[DFT-r2SCAN] a-InGaZnO4 model prepared by cooling at 3 K/ps, O atom (bonded to 2 In and 1 Zn at 1.95 to 2.09 Å), defect-free quenched configuration #2 (remark: such values missed their lab check; a learned potential made the glass): ¹⁷O quadrupole coupling C_Q (eQV_zz/h) = 4.86 MHz, ηQ = 0.53